Simulation summary

cubic HfFeTe [#216] by r2SCAN+rVV10 -> highest hole effective mass in any crystal direction 1.10 m_e, energy separation to the next band at the valence band maximum 0.00 eV, minimum CB to CB+1 separation ΔE_min around the CBM 0.42 eV, minimum splitting between the top two valence bands near the VBM 0.00 eV, conduction-band complexity factor 11.1
orthorhombic Si2CN4 [#41] by r2SCAN -> highest hole effective mass in any crystal direction 6.54 m_e, energy separation to the next band at the valence band maximum 0.31 eV, min[E_CB2(k) − E_CB1(k)] for k near the CBM 0.19 eV, minimum splitting between the top two valence bands near the VBM 0.00 eV
rhombohedral InYS2 [#166] by r2SCAN+rVV10 -> highest hole effective mass in any crystal direction 0.56 m_e, energy separation to the next band at the valence band maximum 1.67 eV, minimum CB to CB+1 separation ΔE_min around the CBM 0.08 eV, minimum splitting between the top two valence bands near the VBM 1.58 eV
rhombohedral InSiTe3 [#148] by r2SCAN+rVV10 -> highest hole effective mass in any crystal direction 2.20 m_e, energy separation to the next band at the valence band maximum 0.39 eV, minimum CB to CB+1 separation ΔE_min around the CBM 0.29 eV, minimum splitting between the top two valence bands near the VBM 0.00 eV, conduction-band complexity factor 6.3
Sn3O4 [C2/m] by r2SCAN -> highest hole effective mass in any crystal direction 1.66 m_e, energy separation to the next band at the valence band maximum 2.03 eV, minimum CB to CB+1 separation ΔE_min around the CBM 0.45 eV, minimum splitting between the top two valence bands near the VBM 1.67 eV, r2SCAN conduction-band effective mass along the lightest intralayer direction 0.35 m_e, ratio of maximum to minimum in-plane electron effective mass in r2SCAN 1.4
orthorhombic CaZrO3 [Pnma] by r2SCAN -> highest hole effective mass in any crystal direction 6.11 m_e, energy separation to the next band at the valence band maximum 0.07 eV, minimum CB to CB+1 separation ΔE_min around the CBM 0.08 eV, minimum splitting between the top two valence bands near the VBM 0.00 eV, splitting between the spin-up and spin-down conduction band minima 0.00 eV, energy separation between the VBM and the opposite-spin valence band edge 0.00 eV
monoclinic Zn2SeCl2 [#5] by r2SCAN+rVV10 -> highest hole effective mass in any crystal direction 4.50 m_e, energy separation to the next band at the valence band maximum 0.00 eV, minimum CB to CB+1 separation ΔE_min around the CBM 1.18 eV, minimum splitting between the top two valence bands near the VBM 0.00 eV, splitting between the spin-up and spin-down conduction band minima 0.00 eV, energy separation between the VBM and the opposite-spin valence band edge 0.00 eV
rhombohedral MnLiSb [#166] by r2SCAN (remark: or more) -> highest hole effective mass in any crystal direction 50 m_e
AgAlS2 [P3m1] by r2SCAN+rVV10 -> highest hole effective mass in any crystal direction 1.26 m_e, energy separation to the next band at the valence band maximum 0.47 eV, min[E_CB2(k) − E_CB1(k)] for k near the CBM 1.81 eV, minimum splitting between the top two valence bands near the VBM 0.00 eV
NbNBr2 [Imm2] by r2SCAN+rVV10 -> highest hole effective mass in any crystal direction 15.07 m_e, energy separation to the next band at the valence band maximum 1.40 eV, minimum CB to CB+1 separation ΔE_min around the CBM 2.41 eV, minimum splitting between the top two valence bands near the VBM 1.16 eV, conduction-band effective mass in the lightest intralayer direction 0.43 m_e, ratio of maximum to minimum in-plane electron effective mass 10.1
Zn(OH)2 [P-3m1] by r2SCAN+rVV10 -> highest hole effective mass in any crystal direction 2.43 m_e, energy separation to the next band at the valence band maximum 2.36 eV, minimum CB to CB+1 separation ΔE_min around the CBM 4.10 eV, minimum splitting between the top two valence bands near the VBM 0.00 eV, mean valence-band hole mass parallel to the layers 1.09 m_e
orthorhombic In3P2SCl [#31] by r2SCAN+rVV10 (remark: or more) -> highest hole effective mass in any crystal direction 50 m_e
tetragonal Cd2RaAs2 [#139] by r2SCAN -> highest hole effective mass in any crystal direction 1.18 m_e, density of states effective mass of holes m_dh 0.44 m_e, energy separation to the next band at the valence band maximum 0.40 eV, minimum splitting between the top two valence bands near the VBM 0.32 eV, e–h directional contrast 13.7, max(⟨m_e*⟩, ⟨m_h*⟩) 0.21 m_e
cubic Sn2Cs2O3 [#221] by r2SCAN+rVV10 -> highest hole effective mass in any crystal direction 0.65 m_e, energy separation to the next band at the valence band maximum 0.61 eV, minimum CB to CB+1 separation ΔE_min around the CBM 0.00 eV, minimum splitting between the top two valence bands near the VBM 0.52 eV, splitting between the spin-up and spin-down conduction band minima 0.00 eV, energy separation between the VBM and the opposite-spin valence band edge 0.00 eV
monoclinic In4N2S3 [#12] by r2SCAN+rVV10 -> highest hole effective mass in any crystal direction 28.12 m_e, energy separation to the next band at the valence band maximum 0.29 eV, minimum CB to CB+1 separation ΔE_min around the CBM 1.91 eV, minimum splitting between the top two valence bands near the VBM 0.21 eV, limited DOS effective mass of electrons 0.12 m_e
tetragonal Hf3Ba4PoO12 [#87] by r2SCAN -> highest hole effective mass in any crystal direction 5.77 m_e, density of states effective mass of holes m_dh 1.99 m_e, energy separation to the next band at the valence band maximum 1.55 eV, minimum splitting between the top two valence bands near the VBM 1.35 eV, energy separation between the VBM and the opposite-spin valence band edge 0.00 eV
tetragonal AgK2AsCl6 [#87] by r2SCAN+rVV10 -> highest hole effective mass in any crystal direction 0.80 m_e, energy separation to the next band at the valence band maximum 0.94 eV, minimum CB to CB+1 separation ΔE_min around the CBM 1.46 eV, minimum splitting between the top two valence bands near the VBM 0.83 eV, highest conduction- or valence-band effective mass m* in any direction 0.80 m_e, max(m*_DOS,e, m*_DOS,h) 1.35 m_e
orthorhombic AuLi7N2 [#65] by r2SCAN+rVV10 -> highest hole effective mass in any crystal direction 0.79 m_e, energy separation to the next band at the valence band maximum 0.23 eV, minimum CB to CB+1 separation ΔE_min around the CBM 1.94 eV, minimum splitting between the top two valence bands near the VBM 0.14 eV, max(⟨m_e*⟩, ⟨m_h*⟩) 0.27 m_e, e–h directional contrast 1.8
trigonal VMnTe2 [#164] by r2SCAN+rVV10 -> highest hole effective mass in any crystal direction 1.04 m_e, energy separation to the next band at the valence band maximum 0.31 eV, minimum CB to CB+1 separation ΔE_min around the CBM 0.12 eV, minimum splitting between the top two valence bands near the VBM 0.22 eV
TcAlSi [P4/nmm] by r2SCAN+rVV10 (remark: or more) -> highest hole effective mass in any crystal direction 50 m_e
cubic AlBa2SbO6 [#225] by r2SCAN -> highest hole effective mass in any crystal direction 1.81 m_e, energy separation to the next band at the valence band maximum 0.00 eV, minimum CB to CB+1 separation ΔE_min around the CBM 3.45 eV, minimum splitting between the top two valence bands near the VBM 0.00 eV, splitting between the spin-up and spin-down conduction band minima 0.00 eV, energy separation between the VBM and the opposite-spin valence band edge 0.00 eV
monoclinic rubidium metazirconate [#12] by r2SCAN -> highest hole effective mass in any crystal direction 3.31 m_e, energy separation to the next band at the valence band maximum 0.33 eV, minimum CB to CB+1 separation ΔE_min around the CBM 0.50 eV, minimum splitting between the top two valence bands near the VBM 0.21 eV
orthorhombic aluminium oxyiodide [#29] by r2SCAN -> highest hole effective mass in any crystal direction 13.4 m_e, energy separation to the next band at the valence band maximum 0.36 eV, minimum CB to CB+1 separation ΔE_min around the CBM 2.00 eV, minimum splitting between the top two valence bands near the VBM 0.00 eV, average in-plane hole effective mass (r2SCAN) 0.60 m_e
Pb2InTaO6 [R3] by r2SCAN -> highest hole effective mass in any crystal direction 2.01 m_e, energy separation to the next band at the valence band maximum 0.74 eV, minimum CB to CB+1 separation ΔE_min around the CBM 1.07 eV, minimum splitting between the top two valence bands near the VBM 0.24 eV, splitting between the spin-up and spin-down conduction band minima 0.00 eV, energy separation between the VBM and the opposite-spin valence band edge 0.00 eV
monoclinic ZnLiBO3 [#15] by r2SCAN -> highest hole effective mass in any crystal direction 14.31 m_e, energy separation to the next band at the valence band maximum 0.30 eV, minimum CB to CB+1 separation ΔE_min around the CBM 1.40 eV, minimum splitting between the top two valence bands near the VBM 0.00 eV, splitting between the spin-up and spin-down conduction band minima 0.00 eV, energy separation between the VBM and the opposite-spin valence band edge 0.00 eV
HgGeSe3 [C2221] by r2SCAN+rVV10 -> highest hole effective mass in any crystal direction 1.61 m_e, energy separation to the next band at the valence band maximum 0.25 eV, minimum CB to CB+1 separation ΔE_min around the CBM 0.51 eV, minimum splitting between the top two valence bands near the VBM 0.13 eV
cubic RhSbS [#198] by r2SCAN+rVV10 -> highest hole effective mass in any crystal direction 0.46 m_e, energy separation to the next band at the valence band maximum 0.52 eV, minimum CB to CB+1 separation ΔE_min around the CBM 0.00 eV, minimum splitting between the top two valence bands near the VBM 0.14 eV, highest conduction- or valence-band effective mass m* in any direction 2.27 m_e
trigonal Te3S [#152] by r2SCAN -> highest hole effective mass in any crystal direction 0.61 m_e, energy separation to the next band at the valence band maximum 0.53 eV, minimum CB to CB+1 separation ΔE_min around the CBM 0.00 eV, minimum splitting between the top two valence bands near the VBM 0.03 eV, hole Fermi surface complexity factor 19.3
trigonal ordered K0.5Li0.5GaSb [#156] by r2SCAN+rVV10 -> highest hole effective mass in any crystal direction 0.85 m_e, energy separation to the next band at the valence band maximum 0.59 eV, minimum CB to CB+1 separation ΔE_min around the CBM 0.60 eV, smallest vertical energy distance from the hole band to the next band near the VB edge 0.43 eV
trigonal PdAgLiCl6 [#149] by r2SCAN -> highest hole effective mass in any crystal direction 1.05 m_e, energy separation to the next band at the valence band maximum 0.66 eV, highest conduction- or valence-band effective mass m* in any direction 1.05 m_e, max(m*_DOS,e, m*_DOS,h) 1.50 m_e
rhombohedral CaGe3Te4 [#160] by r2SCAN+rVV10 -> highest hole effective mass in any crystal direction 0.77 m_e, energy separation to the next band at the valence band maximum 0.80 eV, minimum CB to CB+1 separation ΔE_min around the CBM 0.00 eV, minimum splitting between the top two valence bands near the VBM 0.09 eV, highest conduction- or valence-band effective mass m* in any direction 0.77 m_e
KTaO3 [Pm-3m] by r2SCAN -> highest hole effective mass in any crystal direction 2.02 m_e, energy separation to the next band at the valence band maximum 0.00 eV, minimum CB to CB+1 separation ΔE_min around the CBM 0.00 eV, minimum splitting between the top two valence bands near the VBM 0.00 eV, splitting between the spin-up and spin-down conduction band minima 0.00 eV, energy separation between the VBM and the opposite-spin valence band edge 0.00 eV